We ran PBEsol on Ti₆In₂Se (space group Fm3̄m) and found that its bulk modulus is 109 GPa.

When Mo₃SeS₃Te₂ (space group Cm) is calculated with r2SCAN+rVV10, the theoretical bandgap energy is 0.73 eV.

When Al₂Nb₂C₃ (space group C2/m) is calculated with r2SCAN, the E_form is -0.10 eV atom⁻¹.

When HgP₂(001) surface (space group P4₃2₁2) (14.7 Å thick) is calculated with HSE06, the avg. NN distance rNN is 2.282 Å, the extent of the slab's atomic coordinates along the surface normal is 12.60 Å and the shortest interatomic distance is 2.172 Å.